First-principles data

V2RhPd (P4/mmm, No. 123) / r²SCAN / bulk modulus: 195 GPa
Er2Co2Al (Immm) / r²SCAN / shear modulus: 34.5 GPa / Young's modulus: 91.9 GPa / Poisson ratio: 0.33 / density: 8.83 g/cm³ / hydrostatic bulk modulus: 88.4 GPa / universal anisotropy index: 0.59
Ca5Zn (P4/mmm) / r²SCAN / unscreened plasma energy of free electrons: 4.07 eV / least unscreened plasma energy over polarisations: 3.85 eV / lowest plasmon: 3.96 eV / width of clear window above plasmon: 0.00 eV / plasmonic quality −ε1/ε2 at 633 nm: 2.0 / sunlight absorbed by an opaque piece: 26 %
Ag2Ga2GeO6 (C2/m) / r²SCAN / shear modulus: 37.1 GPa / Young's modulus: 101 GPa / Poisson ratio: 0.36 / density: 6.26 g/cm³ / hydrostatic bulk modulus: 121 GPa / universal anisotropy index: 19